Simulation summary

[optB88-vdW//rev-vdW-DF2] heterogeneous reaction Pt(PF3)4(gas) + SiH4(gas) → PtSi(solid) + 4 PF3(gas) + 2 H2(gas) (remark: this method missed its lab check, putting depositions too far uphill): electronic reaction energy ΔEr = 0.26 eV, Gibbs reaction energy at 200 °C, all gases at 1 bar each = -2.81 eV, Gibbs reaction energy at 300 °C, all gases at 1 bar each = -3.38 eV, Gibbs reaction energy at 400 °C, all gases at 1 bar each = -3.94 eV
[HSE06 ΔSCF on r²SCAN+rVV10 geometries] amorphous Si3N4 surface with 4.3 NH2 and 4.3 NH groups per nm², surface N atom (bonded to 2 Si, and to Si of the adsorbate; 1.0 Å below the adsorbate-free surface's top heavy atom) beside the adsorbed product of the step N-H* + SiMe3(NMe2) → N-SiMe3* + HNMe2, adsorbed at an areal density of 0.86/nm² (remark: its lab check passed, but had no case like this; one small patch, and a learned potential made the glass; the surface is metastable, as it has a lower form; the product may have lower forms): N 1s XPS peak position on a binding-energy scale zeroed at the adsorbate-free surface's vacuum level and calibrated with one measured line = 400.87 eV, ΔEB(N 1s) relative to the substrate line = -0.20 eV
[DFT (r2SCAN)] Mo2Ni6P3 (Pmmn), axes a < c < b: lattice parameter a = 3.490 Å, lattice parameter b = 12.839 Å, lattice constant c = 5.648 Å
[DFT (PBEsol)] polar orthorhombic (Pca21) Hf0.25Zr0.75O2 with Gd on 12.5% of the cation sites and compensating vacancies on 3.12% of the O sites, zero stress, single Zr21Hf7Gd4O62 SQS, single domain, axis 1 ∥ long axis, axis 3 ∥ P (fluorite reference) (remark: not checked against measurements; the polar phase is strongly distorted; a more distorted form of the stress-free polar phase is lower; uncertain, as one strain is very soft; linear only in small strains; functionals disagree widely): piezoelectric tensor component d33 = -0.5 pm/V
[hybrid DFT (HSE06)] ferroelectric orthorhombic HfO2, Ti_Hf center: nearest-neighbour distance dNN of Ti (neighbour: O), charge +2 = 1.86 Å, Ti dopant offset from the lattice site at q = +2 = 0.36 Å, nearest-neighbour distance dNN of Ti (neighbour: O), charge 0 = 1.86 Å, Ti dopant offset from the lattice site at q = 0 = 0.08 Å, nearest-neighbour distance dNN of Ti (neighbour: O), charge -1 = 2.02 Å, Ti dopant offset from the lattice site at q = -1 = 0.07 Å
[LAK on r²SCAN geometries] amorphous In-Ga oxide (In:Ga = 2:1), Ga atom (bonded to 4 O; 3.73 Å from the defect) at interstitial H (charge +1; as a hydroxyl; nearest metals Ga at 2.4 Å, In at 2.4 Å, Ga at 2.6 Å, Ga at 2.6 Å and In at 2.8 Å) (remark: such values missed their lab check; a learned potential made the glass; includes a lasting rearrangement of the glass; the sign means little, as η is near 1): ⁷¹Ga NMR quadrupolar coupling parameter C_Q = 12.4 MHz
[PBEsol + a Boltzmann size-effect model] Heusler InCu2Sc, no grain boundaries, completely diffuse surface scattering, orientation average (remark: not checked against measurements; its bulk resistivity comes from a calculation that missed its lab check): electrical resistivity as a 5 nm thin film at 295 K = 27.3 uOhm cm, electrical resistivity as a 10 nm thin film at 295 K = 20.7 uOhm cm, electrical resistivity as a 20 nm thin film at 295 K = 17.3 uOhm cm, electrical resistivity as a 50 nm thin film at 295 K = 15.2 uOhm cm
[rev-vdW-DF2 on r²SCAN+rVV10 geometries] amorphous-phase Si2N2O, reaction Si-O + NH3 → Si-NH2 + H-O of one molecule with one Si-O bond, single site chosen for a low-energy transition state: bond length 1.63 Å, Si under attack with 3 O and 1 N neighbors, departing O with 2 Si neighbors and a bond angle of 120° (remark: barely checked against measurements; a learned potential made the glass; probably about 0.2 eV too low, to judge by coupled cluster on molecules; the attacked bond doesn't fully break): reaction barrier measured from the free molecule and the empty glass = 0.29 eV, activation energy Ea from the lowest-energy pre-reaction state at the bond = 1.26 eV
[HSE06 on r²SCAN geometries] amorphous Ga2O3, Ga atom (neighbours O at 1.87, 1.91 and 1.92 Å; H at 2.16 Å; nearest metal Ga at 2.81 Å; 1.84 Å from the defect) with the most spin in its sphere at an O vacancy holding one H (charge 0; as H on metal; the missing O was bonded to 3 Ga; nearest metals Ga at 1.8 Å, Ga at 1.9 Å, Ga at 2.1 Å, Ga at 3.1 Å and Ga at 3.3 Å) (remark: not checked against measurements; a learned potential made the glass; this method's Ga and In couplings were 30 to 70% too small in two measured radicals; the isotropic part lacks core polarization; this form is never the stable one in HSE06): isotropic component of the ⁶⁹Ga hyperfine coupling tensor = 2387 MHz, smallest-magnitude principal component of the ⁶⁹Ga HFC tensor = 2331 MHz, intermediate-magnitude principal component of the gallium-69 hyperfine interaction = 2334 MHz, largest-magnitude principal value of the ⁶⁹Ga hyperfine tensor = 2497 MHz
[hybrid DFT (HSE06)] P42/nmc tetragonal Hf0.25Zr0.75O2, Ca on 3.12% of cation sites, compensating O vacancies on 1.56% of O sites, zero external stress, random alloy modelled by one Zr24Hf7CaO63 SQS (remark: not checked against measurements): calculated band gap Eg (counting any defect levels) = 5.58 eV
[DFT (r2SCAN)] interstitial O2 molecule in a-InGaZnO of composition In:Ga:Zn = 1:4:1, site: beside a void, form at q = 0: triplet O2, metal bonds: none on either O, EC − EF = 0 eV, reference: O2(g) (remark: a learned potential made the glass; not checked against measurements, and a related check on crystals missed; without dispersion; one site in one model): defect formation energy E^f[X^q] for q = 0 = 0.90 eV, defect formation energy E^f[X^q] for q = -1 = 0.46 eV, defect formation energy E^f[X^q] for q = -2 = -0.02 eV
[HSE06 on r²SCAN geometries] amorphous oxide with a metal composition of In:Ga:Zn = 1:3:2, O atom (bonded to 1 Ga and 2 Zn; 3.24 Å from the defect) at an O vacancy (charge 0; the missing O was bonded to 1 In, 1 Ga and 1 Zn; nearest metals Zn at 1.5 Å, Ga at 1.6 Å, In at 2.5 Å, Ga at 3.1 Å and Ga at 3.1 Å) (remark: such values missed their lab check; a learned potential made the glass; the sign means little, as η is near 1): nuclear quadrupole coupling constant C_Q of ¹⁷O = -3.75 MHz
[r²SCAN on r²SCAN+rVV10 geometries] pristine copper (111) substrate, In atom (in C6H15InN; bonded to 2 C, and to 3 Cu of the surface) of reacted (3-dimethylaminopropyl)dimethylindium (split into C6H15InN (on Cu) and CH3 (on Cu)), adsorbed at an areal density of 1.14/nm² (remark: other products may be lower): ground-state Bader charge of In = 0.85 e, net Bader charge of the core-ionized indium atom, core-hole charge included = 0.87 e, increase in the adsorbate's Bader electron population with the core hole (an overestimate of the charge transfer) = 0.96
[PBE0-D3(BJ)//ωB97X-D3(BJ)] gas-phase dissociative ionization e⁻ + NsBu2 → CH3CH2CH(CH3)NC(CH3)CH2CH3⁺ + H + 2 e⁻, parent molecule: di-sec-butylaminyl radical (remark: not checked against measurements): thermochemical threshold at 0 K = 9.04 eV
[PBEsol on HSE06 geometries] slab of GaN with Si3N4-covered polar faces, N vacancy (charge -1; 3.7 Å into the amorphous Si3N4 from the interface at the Ga face (0001) of GaN; nearest its centre are Si at 0.8 Å, Si at 1.9 Å and Si at 2.1 Å) in a stack (remark: atoms' shifts narrowly missed their lab check; one small model of the interface; includes a wider rearrangement of the stack; atoms move off their sites): initial-state Si 2p BE shift due to the defect for the atom with the higher of 2 distinct values 3.3 Å from its center = -0.36 eV, defect-induced initial-state Si 2p core-level shift for one atom 3.4 Å from the defect center = -0.34 eV, defect-induced N 1s BE shift without final-state effects (one atom 3.5 Å from the defect center, lower signed value of the 2 site types there) = -0.46 eV, initial-state N 1s BE shift due to the defect for the atom with the higher of 2 distinct values 3.5 Å from its center = -0.31 eV
[scalar-relativistic Hartree-Fock] an isolated pair of neutral S and Pt atoms, lowest electronic state found, relative to the separate atoms (remark: not checked against measurements; lacks spin-orbit coupling, which matters here): pair potential V(r) at r = 1.6 Å = 4.897 eV, pair potential V(r) at r = 1.8 Å = 0.069 eV, pair potential V(r) at r = 2 Å = -1.198 eV
[LAK on r²SCAN geometries] amorphous oxide with a metal composition of In:Ga:Zn = 1:1:4, O atom (neighbours Zn at 1.93 Å (which has 3 O), Zn at 1.96 Å (4 O), In at 2.08 Å (6 O), Zn at 2.25 Å (5 O); 3.24 Å from the defect) at an O vacancy (charge +1; the missing O was bonded to 4 Zn; nearest metals Zn at 1.9 Å, Zn at 1.9 Å, Zn at 2.7 Å, Zn at 2.7 Å and Zn at 3.4 Å) (remark: not checked against measurements; a learned potential made the glass; it may ionize in a larger cell; this form is never the stable one in HSE06): oxygen-17 isotropic hyperfine coupling (HFC) = -31.0 MHz, principal value of A(¹⁷O) with the smallest magnitude = -24.0 MHz, oxygen-17 principal hyperfine parameter A of intermediate magnitude = -24.4 MHz, largest-magnitude principal value of the ¹⁷O hyperfine tensor = -44.6 MHz
[ωB97M-V/SMD//B3LYP-D4] the aqueous cleavage of the Si-Si bond of Si(SiH3)2F-SiH3 (a cluster model of silicon) by water, 3 further explicit waters, in pure water, associative path (remark: this method missed its lab check; in ωB97M-V/SMD it lies below a neighboring minimum, so is no barrier from that side): free energy of activation from the separated reactants to the first transition state at 25 °C (Si–O bond formation with 2 hydrogen transfers) = 71.7 kJ/mol
[DD-r²SCAN] 4H-SiC, Tc_Si center, minimum-energy configuration at every charge state (remark: not checked against measurements): lowest principal elastic dipole moment at charge +1 and EF = Ev (positive sign: defect expands the lattice) = 3.2 eV, second-largest principal value of the elastic dipole tensor Pij at q = +1 with the Fermi level at the valence band edge (positive sign for expansion) = 10.1 eV, P_max(q = +1, EF = E_VBM), largest eigenvalue of the elastic dipole tensor (positive = expansion) = 10.1 eV
[hybrid DFT (HSE06)] A-La2O3, Mn_La center, overall spin moment 4 μB when the defect charge is 0, 5 μB when it is -1 (remark: a lower electronic state was found; the host also self-traps holes; such energies were too low in their lab check): vertical emission energy for radiative capture of a hole by the defect in charge state -1 = 0.41 eV, vertical photoionization energy for hole emission from charge state 0 = 4.79 eV
[r²SCAN+rVV10] amorphous-phase Si4O5N2, one NH3 molecule, at the saddle point of the bottleneck found in one amorphous cell, encircled by 8 Si, 4 N and 4 O atoms, centered 1.95 Å from the closest unperturbed network atom, H and O making the closest contact at 2.32 Å (remark: a learned potential made the glass): harmonic vibrational frequency of the guest's highest mode with the glass atoms frozen = 3590 1/cm, 2nd highest harmonic frequency from the guest-only partial Hessian = 3560 1/cm, 3rd largest harmonic wavenumber of the guest species with the host immobilized = 3460 1/cm, 4th highest harmonic frequency from the guest-only partial Hessian = 1640 1/cm, 5th highest harmonic frequency from the guest-only partial Hessian = 1620 1/cm, 6th highest harmonic frequency from the guest-only partial Hessian = 1170 1/cm
[G0W0@r²SCAN + r²SCAN relaxation energies] rutile MgF2, P_Mg center (remark: the host's gap may be too narrow; not converged with the cell's size; not checked against measurements): (+/0) level relative to the valence band maximum = 8.21 eV
[rev-vdW-DF2] MoOCl4 surface species on an MoSi2(112) slab (tetragonal, Si-terminated) (remark: this method missed its lab check; the surface itself rearranges): binding energy to the surface (negative if bound) = -2.91 eV, formation energy (reference phases: Mo(s), HCl(g), H2O(g), H2(g)) = -3.71 eV
[PBEsol on rescaled r²SCAN geometries] Pd2Si (P-62m, No. 189), freestanding 0.32-nm-thick (11-20)-oriented thin film, asymmetric slab of 5 atomic layers, Pd-terminated top surface cut 0.44 Å above the next Pd plane, T = 300 K, transport along [1-100] (remark: not checked against measurements): ballistic conductance per unit width G/W = 1.94 G₀/nm, ballistic conductance per unit cross-sectional area = 0.466 ×10¹⁵ S/m², ballistic G/A as a fraction of the bulk value = 1.35, bulk-normalized conductivity (CRTA, same τ as bulk) = 0.722